{"formula": "AlN(0001) with its top Al layer fully capped by NH₂ and NH₃ in a 3:1 ratio", "case": "surface Al atom (bonded to 3 N, and to O of the adsorbate; 1.9 Å below the adsorbate-free surface's top heavy atom) beside reacted CO2 (turned into CH2NO2 (with NH2 from the slab, on Al)), adsorbate coverage of 1.00 per nm²", "xc": "HSE06 ΔSCF on r2SCAN+rVV10 geometries", "remark": "its lab check passed, but had no case like this; the slab has an unscreened polarization field; the slab's own field lowers the top's lines by roughly 0.55 eV against the substrate's; its calibration, in a metal, may not carry over; other products may be lower", "Al 2p3/2 binding energy (referenced to the vacuum level of the adsorbate-free surface, calibrated to one measured line) [eV]": 77.56}